crystal	symmetry	functional	remark	net moment [μB per atom]
CoBeP	#62	GGA-PBE	-	0.04
TmMn6Ga6	#38	r²SCAN	4f moments left out	0.00
Sc3NiC4	Immm	GGA-PBE	-	0.00
BaInO2Cl	#99	r2SCAN+rVV10	-	0.00
Lu2ZnMnO6	#14	r²SCAN	-	0.30
Bi2Mn2O7	#227	r2SCAN+U	-	0.00
Cu2MgS2	#164	r²SCAN	-	0.00
YCuTe2	#156	HSE	-	0.00